Calculated properties

VSn2Se6 in C2/m, sheet, 1 layer | BEEF-vdW (remark: doubtful: it includes the strain energy of another functional's geometry) | formation energy -0.31 eV per atom
SrLaPt2P2 in P-3m1 | r2SCAN+SOC (remark: doubtful: it includes the strain energy of another functional's geometry) | formation energy -1.40 eV per atom